Calculated properties

CuBaTe2 in I-4m2, tetragonal
functional: WC
enthalpy of formation: -0.86 eV atom⁻¹

Zn2SeTe in P4/mmm
functional: DFT (PBEsol)
elastic modulus C13: 42.40 GPa
elastic modulus C33: 124.4 GPa
elastic modulus C44: 27.83 GPa
νH: 0.294
polycrystalline longitudinal elastic wave velocity vl: 4.164 km s⁻¹
transverse elastic wave velocity in the polycrystal: 2.250 km s⁻¹